Calculated properties

Ba2Ir2Sn in C2/c by r²SCAN → color coordinate L* 75, CIELAB a* (+ red, − green) 0.00, CIE 1976 b* coordinate 3, C*<sub>ab</sub> 3
Ba<sub>2</sub>Ga<sub>5</sub>Ge<sub>3</sub> in P-4m2 by r²SCAN → color coordinate L* 82, CIELAB a* (+ red, − green) -2, CIE 1976 b* coordinate -1, C*<sub>ab</sub> 2